Calculated properties

Within r2SCAN+D3(BJ), the Rb₂PdH₄ (100) surface (P4₂/mnm, #136) (14.5 Å film) is found to have an electron affinity χ of 1.41 eV.
A two-dimensional structure of YGaI₄ (C2/m, #12) (1 layer) was studied in HISS, where its electron affinity χ equals 3.61 eV.
the BaNCOI (001) surface (Pnma, #62) (17.7 Å film) was studied in HSE12s, where its electron affinity χ equals 1.44 eV.
Within LDA, the Cd₂ZnSeTe₂ (010) surface (Cm, #8) (8.8 Å film) is found to have an electron affinity χ of 3.99 eV.
the InGaNAs (010) surface (Cm, #8) (3.7 Å film) was studied in rev-vdW-DF2, where its electron affinity χ equals 3.90 eV.
A silicon atom occupying an antimony lattice site (Si_Sb) (site 2 of 4) in a sheet of Sb₄Se₃Te₃ (1 in 8) was studied in r2SCAN (remark: doubtful), where its electron affinity χ equals 4.90 eV.
A two-dimensional structure of Hf₃Pt₂Se₁₀ (C2/m, #12) (1 layer) was studied in GAM, where its electron affinity χ equals 4.41 eV.
Within HISS, a two-dimensional structure of BiSBr (P2₁/m, #11) (3 layers) is found to have an electron affinity χ of 4.84 eV.
Within r2SCAN, the In₃Ga₂P₂Sb₃ (11-20) surface (R3m, #160) (6.5 Å film) is found to have an electron affinity χ of 4.51 eV.
the RaMg₂S₃ (010) surface (Immm, #71) (13.0 Å film) was studied in HSE06, where its electron affinity χ equals 2.26 eV.
The (110) surface of Al2SbBi (I-42d) (13.3 Å film) was studied in r2SCAN, where its electron affinity χ equals 3.96 eV.
The (010) surface of HgZn2Se3 (Cc) (18.5 Å film) was studied in PBEsol, where its electron affinity χ equals 4.66 eV.
A sheet of CaI2 (R-3m) (4 layers) was studied in HSE06+D3, where its electron affinity χ equals 2.50 eV.
The (110) surface of CdF2 (P42/mnm) (7.2 Å film) was studied in r2SCAN, where its electron affinity χ equals 5.20 eV. Experimentally, CdF2 (fluorite, Fm-3m) has an electron affinity of 4 eV (single crystal, photoemission yield).
the Zn₅S₄Te (100) surface (I-4, #82) (17.4 Å film) was studied in r2SCAN+D3(BJ), where its electron affinity χ equals 3.83 eV.
Within TASK, the YHOSe (010) surface (P2₁/m, #11) (17.8 Å film) is found to have an electron affinity χ of 1.19 eV.
the Zn₄S₃Te (11-20) surface (R3m, #160) (3.9 Å film) was studied in PBEsol, where its electron affinity χ equals 3.13 eV.
Within PBEsol, the Y₂S₂Se (010) surface (Immm, #71) (10.7 Å film) is found to have an electron affinity χ of 3.86 eV.
the Ba₃Se₂Po (10-10) surface (P-3m1, #164) (4.1 Å film) was studied in r2SCAN, where its electron affinity χ equals 2.09 eV.
the KZnSb (11-20) surface (P-6m2, #187) (11.2 Å film) was studied in optB86b-vdW, where its electron affinity χ equals 3.19 eV.
Within HSE06, the (010) surface of Cs2Cd2OSe2 (C2/m) (4.3 Å film) is found to have an electron affinity χ of 1.15 eV.
Within LDA, the tetragonal YNbO₄ (001) surface (10.9 Å film) is found to have an electron affinity χ of 3.80 eV.
Within HISS, the In₄N₃As (11-20) surface (P3m1, #156) (9.2 Å film) is found to have an electron affinity χ of 4.51 eV.
Within HSE03, the alpha-TeO₂ (100) surface (P4₁2₁2, #92) (9.7 Å film) is found to have an electron affinity χ of 2.51 eV.
the BaTiF₆ (11-20) surface (R-3m, #166) (14.8 Å film) was studied in vdW-DF-cx, where its electron affinity χ equals 4.26 eV.
the MgLa₂O₄ (110) surface (Cmce, #64) (7.5 Å film) was studied in LDA, where its electron affinity χ equals 1.84 eV.
Within r2SCAN+rVV10, the (100) surface of KLiCrO4 (I-4) (13.8 Å film) is found to have an electron affinity χ of 3.63 eV.
the BaCrO₄ (100) surface (Pnma, #62) (9.0 Å film) was studied in PBEsol, where its electron affinity χ equals 3.15 eV.
Within rVV10, a sheet of SnGeSe3 (P21/c) (2 layers) is found to have an electron affinity χ of 4.58 eV.
Within PBEsol, the (001) surface of MgMnF4 (C2/c) (3.6 Å film) is found to have an electron affinity χ of 2.91 eV.
A two-dimensional structure of ZrS₂I₂ (P-1, #2) (3 layers) was studied in r2SCAN+D3(BJ), where its electron affinity χ equals 4.61 eV.
Within r2SCAN, the RbNaSe (100) surface (P4/nmm, #129) (4.8 Å film) is found to have an electron affinity χ of 0.92 eV.